DFT results

Within r2SCAN+rVV10 + transition-state theory with a kT/h prefactor, an O vacancy near the interface of orthorhombic HfO2(100) on amorphous SiO2 (5.0 Å into the amorphous SiO2 from interface 1, total charge 0, reaction: Si-Si + a free H atom → Si• + H-Si, or a bridge of H) (remark: one path at one site in one model; an end point may not be fully relaxed; may include a change elsewhere in the stack; not checked against measurements) is found to have a zero-point-corrected log10 of the reverse reaction rate in s⁻¹ at 125 °C of -2.8 and a zero-point-corrected log10 of the reverse reaction rate in s⁻¹ at 400 °C of 3.8.

Al on the Zn site (Al(Zn)) in ZnInGaO4 (No. 160) (ordered cell, q = +1, no phonon-electron scattering, n_def = 1e20 cm⁻³, isotropic average) was studied in r2SCAN + T-matrix and Boltzmann transport (remark: this method missed its lab check on dopants that give free carriers; the defect's scattering is probably a little low; the real, disordered material conducts heat much less well; probably a little high, from the phonon mesh), where its increase in inverse thermal conductivity at 300 K equals 4.4 m K/kW.

Within harmonic transition-state theory on optB88-vdW//rev-vdW-DF2, the elementary step SiClI* → SiCl* + I* at the Si/Ti-terminated (0001) surface of Ti5Si3 (remark: the same calculation in rev-vdW-DF2 missed its lab check on barriers; the program warned about an electronic state; further bonds break past the saddle) is found to have a log10 k_fwd (s⁻¹) at 200 °C of 2.6, a log10 k_fwd (s⁻¹) at 300 °C of 4.4, a log10 k_fwd (s⁻¹) at 400 °C of 5.6 and a log₁₀(k_−1/s⁻¹), reverse step, per site with θ = 1 for each reacting adsorbate, T = 300 °C of -3.3.

Within rev-vdW-DF2, the reaction Hf(CH3)2Cp2* → Hf(CH3)2(Cp)* + (Cp)* on Hf/N-terminated HfN(100) (remark: this method missed its lab check; the saddle is mainly another motion than the bond's breaking) is found to have a transition-state energy referenced to the vapour-phase reactant of -0.08 eV.

Cu on Zn's site next to Li on Zn's site in wurtzite ZnO (P63mc) (charge -1, spin 1/2, about Cs symmetry, nucleus: Cu with 4 O at 1.86 to 2.02 Å, part of the defect and with the most spin) was studied in DD-PBE0 on HSE06 geometries, where its Voronoi spin population of the atom equals 0.783 electrons.

cation–anion codoped Pca2₁ HfO2 (Sc on 6.25% of cation sites, H on 3.12% of anion sites) (zero stress, single Hf30Sc2O62H2 SQS, single domain, axis 1 ∥ long axis, axis 3 ∥ P (fluorite reference)) was studied in HSE06 (remark: not checked against measurements), where its elastic modulus C44 equals 94 GPa, its elastic modulus C55 equals 89 GPa and its elastic modulus C66 equals 128 GPa.

the cleavage of the Zr–O bond of the zirconium silicate cluster model Zr(OSiH3)2(OH)-OSiH3 by OH⁻ in water (explicit solvation by 3 extra waters, 1 molar etchant, hydrolytic mechanism) was studied in PBE0-D3(BJ)/SMD//B3LYP-D4 (remark: this method missed its lab check; includes the metal's uptake of water; the metal may hold too few waters; forms with a further bridge, which can be much lower, were left out), where its Gibbs free energy of the reactant complex relative to the separated reactants at 25 °C equals -50.3 kJ/mol and its free energy of the product complex with respect to the isolated reactants at 25 °C equals -25.0 kJ/mol.

Within PBE0-D3(BJ) on r2SCAN+rVV10 geometries, the reaction Ta-N + NH3 → Ta-NH2 + H-N of one molecule with one Ta-N bond in non-crystalline Ta3N5 (reaction at one typical 2.04 Å bond, where the attacked Ta has 6 N ligands and the departing N binds 4 Ta at 99°, 112° and 127° to that bond) (remark: the same calculation in r2SCAN+rVV10 missed its lab check on reaction energies; a learned potential made the glass; other bonds change too; the search is unsure in glasses with a metal; the attacked bond doesn't fully break) is found to have a product-state energy with the free molecule plus empty glass as the zero of energy (negative = more stable) of 1.06 eV.

Au diffusion by exchange with a vacancy in Ti2AlC (No. 194) (substitutional on the Al site, paired with V_Al) was studied in RPBE on r2SCAN geometries (remark: the same calculation in r2SCAN missed its lab check; diffusion in real samples may be far faster), where its diffusion activation energy at the equilibrium vacancy concentration, bulk Al reference equals 3.43 eV.

Within ωB97M-V//r2SCAN+rVV10, the reaction Al(OH)2* + F* + H2O(g) → Al(OH)3* + HF(g) at a top Al atom (originally bonded to 3 F and 3 O) on surface-fluorinated α-Al2O3(0001), 10.2 F nm⁻² (reconstructed surface, 1.37 nm² cell) (remark: not checked against measurements; a state may be metastable; the surface has many rebuilt forms, and lower ones may exist) is found to have a reaction energy of the ligand's uptake of -0.07 eV.

Co on the Si site (Co(Si)) in zincblende SiC (net magnetization 3 μB (q = 0), 4 μB (q = -1), metastable geometry for q = 0) was studied in HISS (remark: the spin is unsure; from an extrapolated curve; such barriers missed their lab check, and real ones can be far lower), where its classical hole-capture energy barrier from the crossing of the configuration-coordinate curves, initial charge -1 equals 0.63 eV.

Within r2SCAN ΔSCF on r2SCAN+rVV10 geometries, a Si atom (in Cl3Si; bonded to 3 Cl, and to N of the surface) of reacted SiCl4 (split into Cl3Si (on Ga and N) and Cl (on Ga)) on bare GaN(10-10) (coverage 1.01 per nm²) (remark: its lab check passed, but had no case like this; other products may be lower) is found to have a Si 2p3/2 binding energy (referenced to the vacuum level of the adsorbate-free surface, calibrated to one measured line) of 108.26 eV.

A pair made of C on the N site and Ca on the Al site (C(N)–Ca(Al)) in w-AlN (charge +1, spin 1/2, about Cs symmetry, nucleus: C with 3 Al at 1.97 to 1.98 Å and 1 Ca at 2.31 Å, part of the defect, 3.75 Å from the atom with the most spin) was studied in r2SCAN on HSE06 geometries (remark: this charge is never the stable one), where its Voronoi spin population of the atom equals -0.003 electrons.

Within r²SCAN, an interstitial O2 molecule in 1:1:2 amorphous In-Ga-Zn oxide (ratio In:Ga:Zn) (charge 0, as a triplet O2 molecule, with O bonded to Zn at 2.38 Å, Zn at 2.41 Å, and O bonded to no metal) (remark: a learned potential made the glass) is found to have a d_O–O of 1.221 Å, a highest harmonic vibrational frequency of the defect atoms (host fixed) of 1458 cm-1 and a mean Bader charge on those oxygen atoms of -0.11 e.

O vacancy close to the Si(001)/HfSiO4 interface (0.4 Å into the amorphous HfSiO4 from interface 1, the upper (001) face of silicon against HfSiO4) was studied in TASK (remark: one site in one model; one charge is only metastable; a lower structure may be missing; the same calculation in HSE06 missed its lab check), where its (+2/+1) charge transition level above the Si VBM equals -0.41 eV and its (+2/0) charge transition level above the Si VBM equals -0.40 eV.

Those unreacted O-H bonds that were held in place (3 per cell) around the step O-H* + SiMe3(NMe2) → O-SiMe3* + HNMe2 on Si(100)-(2×1) with coadsorbed OH and H (one pair per dimer, all OH along one edge of the dimer row) (cell covering 1.2 square nanometres) was studied in finite-field PBEsol (remark: not checked against measurements; each bond is taken as a local mode), where its integrated molar absorption coefficient summed over their IR stretching bands (before the step, field normal to the surface) equals 51 km/mol.

Ge–Ge bond scission in Ge(GeH3)3-GeH3 (Ge cluster model) by aqueous HF2⁻ in the presence of NH4⁺ (direct mechanism with no adduct intermediate, 3 additional explicit waters, preformed etchant complex at 1 mol/L) was studied in ωB97M-V/SMD//B3LYP-D4 (remark: this method missed its lab check), where its Gibbs free energy of the reactant complex relative to the separated reactants at 25 °C equals 25.6 kJ/mol, its G_rel(TS) referenced to separated reactants, Ge-F bond making, Ge-Ge bond breaking plus H transfer, 25 °C equals 167.1 kJ/mol and its free energy of the product complex with respect to the isolated reactants at 25 °C equals 55.3 kJ/mol.

An ordered monolayer of the phosphonic acid C7H9O3P (R-PO(OH)2 → RPO3H* + ½ H2, R = benzyl) on bare Pt(111) (3.75 molecules per nm², 1 per cell) was studied in BEEF-vdW on rev-vdW-DF2 geometries (remark: this kind of calculation missed its lab check; such changes were mostly too negative; includes a rearrangement of the surface), where its coating-induced work function change equals -1.79 eV.

Within r2SCAN with semicore states, an O atom (bonded to 4 Zn at 1.91 to 2.24 Å) in amorphous indium zinc oxide with an atomic In:Zn ratio of 1:5 (undefected host, quenched structure no. 4) (remark: such values missed their lab check; a learned potential made the glass) is found to have a ¹⁷O NMR quadrupolar coupling parameter C_Q of 3.74 MHz.

An ordered monolayer of the carboxylic acid C13H26O2 (R-COOH → RCOO* + ½ H2, R = dodecyl) on bare WC(0001), ending in W (5.47 molecules per nm², 2 per cell) was studied in rev-vdW-DF2 (remark: this kind of calculation missed its lab check; such tilts were far too large; a carboxylate has bent over, and binds through its carbon too), where its average chain tilt angle with respect to the surface normal equals 28 degrees.

outward diffusion of N at the Si-terminated tetragonal WSi2(112) surface (the most weakly bound atom of an adsorbed layer of 4.8 N atoms/nm² (4 per cell), with the others left on the surface, from its most stable site up to 2.15 Å deep to that on the surface) was studied in BEEF-vdW on rescaled rev-vdW-DF2 geometries (remark: not checked against measurements; the saddle leads to a state with a displaced host atom), where its overall barrier height excluding zero-point energy equals 0.15 eV.

An N atom (bonded to 3 C, and to Cu of the surface) of intact adsorbed (3-dimethylaminopropyl)dimethylindium on Cu(111) (clean surface) (θ = 1.14 nm⁻²) was studied in r2SCAN on r2SCAN+rVV10 geometries (remark: partly dissociated, with a bond stretched by over 18%; at best metastable, as a reacted form is lower), where its Bader atomic charge q(N) in the electronic ground state equals -1.10 e, its Bader charge of N with the core hole (hole charge included) equals -1.12 e and its ΔN_Bader of the adsorbate (core-hole state minus ground state, overestimates charge transfer) equals 0.49.

Within r2SCAN+rVV10//rev-vdW-DF2, Rh(acac)2* + O* → Rh(CH3C(O)CHC(CH2)O)(acac)* + OH* on Rh(100) (acac: acetylacetonate) (remark: the same calculation in rev-vdW-DF2 missed its lab check) is found to have an energy barrier measured from the isolated adsorbed reactants of 0.81 eV.

Within DD-r2SCAN, B in an interstitial position (B(i)) in quartz (SiO2) (No. 154) (net magnetization 1 μB (q = +2), 0 μB (q = +1), metastable geometry for q = +2) (remark: one charge is never the lowest (negative U)) is found to have a (2+/+) CTL above the VBM of 2.88 eV and a (2+/+) CTL below the CBM of 7.70 eV.